1. amorphous HfO2 with 6.7 OH per nm², reaction O-H* + Hf(MeCp)2Me(OMe) → O-Hf(MeCp)2Me* + MeOH (Hf(MeCp)2Me(OMe) = methoxo(methyl)bis(methylcyclopentadienyl)hafnium) at a full inhibitor layer of ethanol (bound by EtOH + OH* → C2H5O* + H2O; 5.9 per nm²), 1.19 nm² cell: HSE06-D3(BJ)//r2SCAN+rVV10 (remark: not checked against measurements; a surface atom is drawn up, over an unknown barrier; one patch of a glass that a learned potential made) reaction energy from the separated reactants to the adsorbed products 1.34 eV